Relaxed structures from a DFT study of hexafluorobutadiene adsorbed on Si(111), with one Cl on each top Si atom

They can include metastable forms and reference structures, such as a clean host or a free molecule. Learned potentials proposed many of the starting structures, and made any amorphous part.

A slab (C4Cl9F6H9Si54), relaxed in r2SCAN+rVV10 with the first 27 atoms held:
82
Lattice="11.531 0 0 -5.7655 9.9862 0 0 0 32" pbc="T T F"
H 1.921 1.11 5
H 5.765 1.11 5
H 9.609 1.11 5
H 0 4.439 5
H 3.843 4.439 5
H 7.687 4.439 5
H -1.922 7.767 5
H 1.921 7.767 5
H 5.765 7.767 5
Si 1.922 1.11 6.495
Si 5.766 1.11 6.495
Si 9.609 1.11 6.495
Si 0 4.438 6.495
Si 3.844 4.438 6.495
Si 7.687 4.438 6.495
Si -1.922 7.767 6.495
Si 1.922 7.767 6.495
Si 5.766 7.767 6.495
Si 0 0 7.28
Si 3.844 0 7.28
Si 7.687 0 7.28
Si -1.922 3.329 7.28
Si 1.922 3.329 7.28
Si 5.766 3.329 7.28
Si -3.844 6.657 7.28
Si 0 6.657 7.28
Si 3.844 6.657 7.28
Si 0 0 9.629
Si 3.843 -0.001 9.628
Si 7.688 -0.001 9.629
Si -1.921 3.329 9.629
Si 1.922 3.328 9.628
Si 5.766 3.328 9.629
Si -3.843 6.658 9.629
Si 0 6.658 9.628
Si 3.844 6.658 9.629
Si 0.001 2.219 10.417
Si 3.844 2.218 10.413
Si 7.689 2.218 10.415
Si -1.92 5.548 10.416
Si 1.922 5.548 10.412
Si 5.767 5.548 10.414
Si -3.843 8.876 10.417
Si 0 8.877 10.415
Si 3.845 8.876 10.417
Si 0 2.219 12.773
Si 3.844 2.217 12.768
Si 7.689 2.217 12.771
Si -1.92 5.548 12.771
Si 5.766 5.549 12.768
Si 1.919 5.55 12.766
Si -3.844 8.876 12.773
Si -0.001 8.877 12.77
Si 3.844 8.875 12.773
Si 1.923 1.109 13.543
Si 5.766 1.109 13.54
Si 9.61 1.108 13.544
Si 0.002 4.438 13.544
Si 3.842 4.439 13.527
Si 7.689 4.438 13.535
Si -1.921 7.767 13.543
Si 1.921 7.767 13.541
Si 5.767 7.766 13.545
Cl 1.927 1.11 15.605
Cl 5.768 1.114 15.602
Cl 9.61 1.106 15.606
Cl 0.013 4.441 15.606
Cl 3.843 4.439 15.593
Cl 7.704 4.441 15.601
Cl -1.92 7.766 15.605
Cl 1.921 7.76 15.599
Cl 5.769 7.755 15.606
F 3.766 6.911 18.026
F 5.557 3.29 18.099
C 6.134 4.366 18.578
C 4.091 5.754 18.635
F 1.84 5.156 18.69
F 7.404 4.175 18.83
C 5.496 5.513 18.816
C 3.097 4.936 18.984
F 6.222 6.555 19.268
F 3.266 3.809 19.632

A slab (C4Cl9F6H9Si54), relaxed in r2SCAN+rVV10 with the first 27 atoms held:
82
Lattice="11.531 0 0 -5.7655 9.9862 0 0 0 32" pbc="T T F"
H 1.921 1.11 5
H 5.765 1.11 5
H 9.609 1.11 5
H 0 4.439 5
H 3.843 4.439 5
H 7.687 4.439 5
H -1.922 7.767 5
H 1.921 7.767 5
H 5.765 7.767 5
Si 1.922 1.11 6.495
Si 5.766 1.11 6.495
Si 9.609 1.11 6.495
Si 0 4.438 6.495
Si 3.844 4.438 6.495
Si 7.687 4.438 6.495
Si -1.922 7.767 6.495
Si 1.922 7.767 6.495
Si 5.766 7.767 6.495
Si 0 0 7.28
Si 3.844 0 7.28
Si 7.687 0 7.28
Si -1.922 3.329 7.28
Si 1.922 3.329 7.28
Si 5.766 3.329 7.28
Si -3.844 6.657 7.28
Si 0 6.657 7.28
Si 3.844 6.657 7.28
Si 0 0.001 9.628
Si 3.843 -0.001 9.629
Si 7.687 0 9.629
Si -1.922 3.328 9.629
Si 1.922 3.327 9.628
Si 5.766 3.328 9.629
Si -3.843 6.657 9.628
Si 0 6.656 9.628
Si 3.844 6.657 9.629
Si 0.001 2.219 10.418
Si 3.845 2.218 10.415
Si 7.688 2.218 10.416
Si -1.922 5.547 10.414
Si 1.923 5.546 10.414
Si 5.767 5.547 10.415
Si -3.844 8.876 10.416
Si 0 8.875 10.414
Si 3.845 8.876 10.413
Si 0.001 2.219 12.774
Si 3.845 2.218 12.771
Si 7.688 2.218 12.772
Si -1.921 5.545 12.769
Si 1.923 5.542 12.768
Si 5.767 5.547 12.77
Si -3.845 8.877 12.772
Si 0.001 8.876 12.769
Si 3.847 8.877 12.768
Si 1.924 1.109 13.544
Si 5.767 1.108 13.542
Si 9.61 1.108 13.543
Si 0 4.439 13.544
Si 3.848 4.436 13.541
Si 7.689 4.437 13.543
Si -1.921 7.765 13.535
Si 1.925 7.763 13.528
Si 5.766 7.765 13.544
Cl 1.925 1.111 15.606
Cl 5.767 1.1 15.603
Cl 9.609 1.105 15.605
Cl 0 4.446 15.605
Cl 3.847 4.441 15.6
Cl 7.691 4.438 15.605
Cl -1.937 7.762 15.601
Cl 1.926 7.761 15.593
Cl 5.757 7.763 15.606
F 1.988 5.242 18.04
F 0.172 8.851 18.085
C 1.664 6.406 18.637
F 3.912 7.018 18.643
C -0.388 7.779 18.591
C 0.262 6.641 18.839
F -1.656 7.965 18.86
C 2.659 7.235 18.957
F -0.45 5.601 19.319
F 2.496 8.372 19.589

A slab (C4Cl9F6H9Si54), relaxed in r2SCAN+rVV10 with the first 27 atoms held:
82
Lattice="11.531 0 0 -5.7655 9.9862 0 0 0 32" pbc="T T F"
H 1.921 1.11 5
H 5.765 1.11 5
H 9.609 1.11 5
H 0 4.439 5
H 3.843 4.439 5
H 7.687 4.439 5
H -1.922 7.767 5
H 1.921 7.767 5
H 5.765 7.767 5
Si 1.922 1.11 6.495
Si 5.766 1.11 6.495
Si 9.609 1.11 6.495
Si 0 4.438 6.495
Si 3.844 4.438 6.495
Si 7.687 4.438 6.495
Si -1.922 7.767 6.495
Si 1.922 7.767 6.495
Si 5.766 7.767 6.495
Si 0 0 7.28
Si 3.844 0 7.28
Si 7.687 0 7.28
Si -1.922 3.329 7.28
Si 1.922 3.329 7.28
Si 5.766 3.329 7.28
Si -3.844 6.657 7.28
Si 0 6.657 7.28
Si 3.844 6.657 7.28
Si 0.001 -0.001 9.629
Si 3.845 0 9.628
Si 7.688 0 9.629
Si -1.921 3.328 9.629
Si 1.922 3.329 9.628
Si 5.767 3.329 9.628
Si -3.842 6.659 9.628
Si -0.001 6.658 9.628
Si 3.844 6.658 9.628
Si 0.001 2.218 10.415
Si 3.845 2.219 10.413
Si 7.689 2.218 10.417
Si -1.921 5.547 10.416
Si 1.921 5.549 10.411
Si 5.769 5.549 10.411
Si -3.842 8.877 10.417
Si 0.001 8.876 10.416
Si 3.845 8.877 10.417
Si 0.001 2.217 12.771
Si 3.847 2.219 12.767
Si 7.688 2.218 12.773
Si -1.922 5.548 12.773
Si 1.921 5.549 12.764
Si 5.772 5.551 12.764
Si -3.841 8.878 12.773
Si 0.001 8.876 12.771
Si 3.845 8.877 12.773
Si 1.927 1.112 13.541
Si 5.766 1.108 13.542
Si 9.611 1.109 13.544
Si 0.001 4.437 13.537
Si 3.848 4.443 13.52
Si 7.688 4.437 13.545
Si -1.92 7.766 13.544
Si 1.923 7.766 13.542
Si 5.768 7.767 13.542
Cl 1.938 1.114 15.605
Cl 5.755 1.11 15.601
Cl 9.616 1.111 15.606
Cl 0.003 4.434 15.6
Cl 7.675 4.433 15.605
Cl 3.854 4.464 15.584
Cl -1.92 7.766 15.605
Cl 1.922 7.757 15.604
Cl 5.772 7.765 15.605
F 5.678 3.151 18.038
F 1.934 4.616 18.224
F 1.096 2.619 18.427
C 2.185 3.345 18.425
C 3.407 2.853 18.637
C 4.618 3.623 18.726
F 3.535 1.518 18.778
C 4.777 4.759 19.405
F 5.87 5.479 19.371
F 3.852 5.299 20.161

A slab (C4Cl9F6H9Si54), relaxed in r2SCAN+rVV10 with the first 27 atoms held:
82
Lattice="11.531 0 0 -5.7655 9.9862 0 0 0 32" pbc="T T F"
H 1.921 1.11 5
H 5.765 1.11 5
H 9.609 1.11 5
H 0 4.439 5
H 3.843 4.439 5
H 7.687 4.439 5
H -1.922 7.767 5
H 1.921 7.767 5
H 5.765 7.767 5
Si 1.922 1.11 6.495
Si 5.766 1.11 6.495
Si 9.609 1.11 6.495
Si 0 4.438 6.495
Si 3.844 4.438 6.495
Si 7.687 4.438 6.495
Si -1.922 7.767 6.495
Si 1.922 7.767 6.495
Si 5.766 7.767 6.495
Si 0 0 7.28
Si 3.844 0 7.28
Si 7.687 0 7.28
Si -1.922 3.329 7.28
Si 1.922 3.329 7.28
Si 5.766 3.329 7.28
Si -3.844 6.657 7.28
Si 0 6.657 7.28
Si 3.844 6.657 7.28
Si 0 0 9.629
Si 7.687 0 9.629
Si -1.922 3.329 9.629
Si 1.922 3.327 9.628
Si 5.767 3.328 9.629
Si -3.842 6.659 9.628
Si 0 6.657 9.628
Si 3.845 6.657 9.628
Si -1.923 9.985 9.628
Si 0 2.218 10.418
Si 3.845 2.217 10.413
Si 7.689 2.218 10.418
Si -1.921 5.548 10.416
Si 1.923 5.546 10.411
Si 5.769 5.548 10.411
Si -3.844 8.877 10.42
Si -0.001 8.877 10.413
Si 3.844 8.876 10.415
Si 0 2.219 12.774
Si 3.845 2.215 12.767
Si 7.689 2.218 12.774
Si -1.921 5.548 12.772
Si 1.923 5.546 12.764
Si 5.771 5.548 12.764
Si -3.844 8.877 12.778
Si -0.002 8.877 12.767
Si 3.845 8.876 12.77
Si 1.923 1.112 13.547
Si 5.767 1.108 13.543
Si 9.61 1.107 13.547
Si 0.002 4.439 13.541
Si 3.849 4.437 13.523
Si 7.689 4.437 13.544
Si -1.921 7.766 13.545
Si 1.92 7.765 13.528
Si 5.764 7.764 13.543
Cl 1.926 1.128 15.61
Cl 5.765 1.107 15.604
Cl 9.612 1.096 15.609
Cl 0.012 4.448 15.603
Cl 3.873 4.436 15.585
Cl 7.687 4.44 15.605
Cl -1.918 7.766 15.606
Cl 1.898 7.759 15.591
Cl 5.756 7.755 15.606
F 1.059 3.525 18.478
C 2.19 4.19 18.521
C 2.24 5.527 18.507
F 4.594 5.692 18.485
F 1.071 6.186 18.459
C 3.423 6.348 18.529
F 3.229 3.393 18.57
C 3.472 7.684 18.582
F 4.604 8.349 18.575
F 2.432 8.479 18.643
